1. hydroxylated monoclinic HfO2(-111), with 2.3 terminal OH and 2.3 bridging OH per nm², surface O atom (bonded to Hf, and to Si of the adsorbate; accepting an H bond from O; level with the adsorbate-free surface's top heavy atom) beside the adsorbed product of the step O-H* + SiMe2(NMe2)2 → O-SiMe2(NMe2)* + HNMe2, coverage 0.76 per nm²: r²SCAN+rVV10 (remark: the product may have lower forms) r(O-Hf) 2.04 Å, O–Si(ads) bond length 1.62 Å, H···A distance as acceptor A in O–H···A 2.09 Å